DFT results

formula  space group  case  method  remark  mean separation of the defect's silicon atom from 4 neighbouring oxygen atoms [angstrom]
monoclinic ZrO2  P21/c  defect pair of Zr-site Si and Zr-site Sr, q = -2, point group C1  HSE06 at r²SCAN's lattice  the structure may be metastable in r2SCAN  1.640